DFT results

[DFT (PBEsol)] (10-10) GaLa6Sb2 surface in P-62m, film 14.7 angstroms in thickness: density of states within about 0.2 eV of the Fermi level = 1.383 states/eV per atom
[DFT (PBEsol)] (110) CoRuY2 surface in Fm-3m, film 9.4 angstroms in thickness: density of states within about 0.2 eV of the Fermi level = 1.159 states/eV per atom, spin polarisation near the Fermi level = -37.66 %, largest spin moment on one atom = 0.780 μB
[TM] Z phase (CrNTa), (100) slab, film 6.0 angstroms in thickness: density of states within about 0.2 eV of the Fermi level = 0.765 states/eV per atom
[r2SCAN+rVV10] Hf2TaS3Te3 in Cm, sheet, 1 layer: density of states within about 0.2 eV of the Fermi level = 0.420 states/eV per atom
[DFT (PBEsol)] (010) CoNi3Pt2 surface in Cm, film 7.9 angstroms in thickness: density of states within about 0.2 eV of the Fermi level = 1.395 states/eV per atom, spin polarisation near the Fermi level = -70.69 %, largest spin moment on one atom = 2.065 μB
[r2SCAN+SOC] (100) Cu4Pt3 surface in I4/mmm, film 5.5 angstroms in thickness: density of states within about 0.2 eV of the Fermi level = 0.734 states/eV per atom
[DFT (PBEsol)] (10-10) MoPt5 surface in P-62m, film 16.6 angstroms in thickness: density of states within about 0.2 eV of the Fermi level = 1.138 states/eV per atom
[HISS] (100) CaLa2Ni2 surface in Cmmm, film 8.3 angstroms in thickness: density of states within about 0.2 eV of the Fermi level = 0.702 states/eV per atom
[DFT (r2SCAN)] (001) AuTi2 surface in I4/mmm, film 11.1 angstroms in thickness: density of states within about 0.2 eV of the Fermi level = 1.560 states/eV per atom
[SCAN+rVV10] C3Hf2V in I4/mmm: density of states within about 0.2 eV of the Fermi level = 0.351 states/eV per atom
[DFT (r2SCAN)] (11-20) NiP2Si surface in P3m1, film 3.4 angstroms in thickness: density of states within about 0.2 eV of the Fermi level = 0.611 states/eV per atom
[DFT (r2SCAN)] BaMgGaSn2 in I-4m2, (100) surface, 7.0 Å film: density of states within about 0.2 eV of the Fermi level = 0.404 states/eV per atom
[hybrid DFT (HSE06)] (10-10) Al3Ru6TaTi2 surface in P-3m1, film 3.7 angstroms in thickness: density of states within about 0.2 eV of the Fermi level = 0.419 states/eV per atom
[DFT (LDA)] Hf2STe3 in C2/m, atomically thin sheet, number of layers: 3: density of states within about 0.2 eV of the Fermi level = 0.205 states/eV per atom
[DFT (PBEsol)] (010) N3ScTi2 surface in Immm, film 6.4 angstroms in thickness: density of states within about 0.2 eV of the Fermi level = 0.373 states/eV per atom
[DFT (r2SCAN)] YIr2P2, (100) film, about 8 Å thick (on the ordered crystal's own axes), with Co for the outermost Ir: density of states within about 0.2 eV of the Fermi level = 0.481 states/eV per atom
[hybrid DFT (HSE06)] (010) Al2Ca2Ga surface in C2/m, film 8.9 angstroms in thickness: density of states within about 0.2 eV of the Fermi level = 0.457 states/eV per atom
[DFT (PBEsol)] (110) Au2MnZn surface in Fm-3m, film 4.4 angstroms in thickness: density of states within about 0.2 eV of the Fermi level = 0.509 states/eV per atom, largest spin moment on one atom = 4.139 μB
[hybrid DFT (HSE06)] (10-10) AlSiY surface in P-62m, film 12.1 angstroms in thickness: density of states within about 0.2 eV of the Fermi level = 0.487 states/eV per atom
[DFT (LDA)] (001) Mo2Pt5Rh2 surface in C2/m, film 15.6 angstroms in thickness: density of states within about 0.2 eV of the Fermi level = 1.094 states/eV per atom
[r2SCAN+rVV10] V3Cr4 in R3m: density of states within about 0.2 eV of the Fermi level = 0.695 states/eV per atom
[DFT (r2SCAN)] (11-20) CoRh4 surface in R-3m, film 6.6 angstroms in thickness: density of states within about 0.2 eV of the Fermi level = 1.174 states/eV per atom, spin polarisation near the Fermi level = -7.68 %, largest spin moment on one atom = 2.251 μB
[DFT (PBEsol)] (001) IrNa2O4 surface in C2/m, film 15.7 angstroms in thickness: density of states within about 0.2 eV of the Fermi level = 0.672 states/eV per atom, spin polarisation near the Fermi level = 46.30 %, largest spin moment on one atom = 0.469 μB
[hybrid DFT (HSE06)] PPdSr in I4_1md: density of states within about 0.2 eV of the Fermi level = 0.354 states/eV per atom